First-principles data

We ran r2SCAN+rVV10 with HSE06 band edges on F-43m GaSb(111)A with a Cmcm SrSn(010) overlayer (remark: this method failed a lab check: a barrier's change between two metals on one substrate) and found that its n-type Schottky barrier height is 0.41 eV and its p-type Schottky barrier height is 0.21 eV.
We ran r2SCAN+rVV10 with HSE06 band edges on F-43m GaSb(110) with a Pnnm CrB4(001) overlayer (remark: this method failed a lab check: a barrier's change between two metals on one substrate) and found that its n-type Schottky barrier height is 0.45 eV and its p-type Schottky barrier height is 0.16 eV.
We ran r2SCAN+rVV10 with dielectric-dependent hybrid r2SCAN band edges on F-43m InAs(110) on P-4m2 AlInAs2(112) [zincblende (110)], fit 2 (remark: not checked against measurements) and found that its valence-band offset (InAs minus AlInAs2) is 0.28 eV and its conduction-band offset (InAs minus AlInAs2) is -1.02 eV.
We ran r2SCAN+rVV10 on P-3m1 Sb2Te(0001) deposited on Pnma Sb2S3(100) and found that its smallest cross-interface atomic separation is 3.41 Å and its interface dipole is 0.02 eV.
We ran r2SCAN+rVV10 on P4_2/mnm RuO2(110) deposited on F-43m BAs(100) and found that its smallest cross-interface atomic separation is 1.35 Å and its interface dipole is 0.39 eV.
We ran r2SCAN+rVV10 on P2_1/m MoTe2(001) deposited on Pnma YF3(010) and found that its smallest cross-interface atomic separation is 3.12 Å and its interface dipole is -0.07 eV.
We ran r2SCAN+rVV10 on Pm-3m CoAl(110) deposited on Pnma YScO3(001) and found that its smallest cross-interface atomic separation is 1.82 Å and its interface dipole is 1.36 eV.
When GaAs(110) covered by Zr2Si is calculated with r2SCAN with HSE06 band edges (remark: this method failed its lab check), the n-type Schottky barrier height is 0.42 eV and the p-type Schottky barrier height is 0.80 eV.
When Si(110) covered by Hf5Si3, with segregated H is calculated with r2SCAN, the interface energy is 0.81 J/m2.
We ran r2SCAN+rVV10 with HSE06 band edges on the Pnma Ca2Sn(100)/P4_2/mnm SnO2(100) interface and found that its valence-band offset (Ca2Sn minus SnO2) is 3.85 eV and its conduction-band offset (Ca2Sn minus SnO2) is 1.38 eV.
We ran r2SCAN+rVV10 with HSE06 band edges on Pm-3m TmIn3(100) on Fm-3m Rb2PbCl6(100) (remark: this method failed a lab check: a barrier's change between two metals on one substrate; 4f levels left out) and found that its n-type Schottky barrier height is 0.38 eV and its p-type Schottky barrier height is 1.89 eV.
When Fm-3m ZrN(100) deposited on Fm-3m HoAs(100) is calculated with r2SCAN+rVV10, the W_sep is 1.19 J/m2, the smallest cross-interface atomic separation is 2.78 Å and the work function of ZrN minus that of HoAs is -1.88 eV.